DFT results

We ran DFT (r2SCAN) on LaAgZn11 in C2/m and found that its g(E<sub>F</sub>) is 0.25 per eV per atom.
We ran DFT (r2SCAN) on FeMnWTi in F-43m, No. 216 and found that its g(E<sub>F</sub>) is 0.59 per eV per atom.
When YAu2Sb in I4/mmm is calculated with DFT (r2SCAN), the g(E<sub>F</sub>) is 0.35 per eV per atom.
We ran DFT (r2SCAN) on Sc2Co3Ge4 in Cmce and found that its g(E<sub>F</sub>) is 0.41 per eV per atom.